{"compound": "IrF3(0001) (R-3c) covered by Si(111) (Fd-3m)", "method": "r²SCAN+rVV10 with HSE06 band edges", "barrier height for holes going from Si to IrF3 [eV]": 1.65, "barrier height for electrons going from IrF3 to Si [eV]": -0.465}
{"compound": "CdS(10-10) (P63mc)/La2O2Te(101) (I4/mmm), coincidence cell 2", "method": "r²SCAN+rVV10", "W_sep [J m⁻²]": 0.693, "shortest film–substrate distance [Å]": 2.31, "interface dipole potential [eV]": 2.36}
{"compound": "CuAlS2(110) (I-42d)/C(110) (Fd-3m), coincidence cell 2", "method": "r²SCAN+rVV10", "shortest film–substrate distance [Å]": 1.89}
{"compound": "W(110) (Im-3m)/Ba4Sb2O(001) (I4/mmm), coincidence cell 2", "method": "r²SCAN+rVV10", "remark": "this method failed a lab check: work of separation", "W_sep [J m⁻²]": 1.33}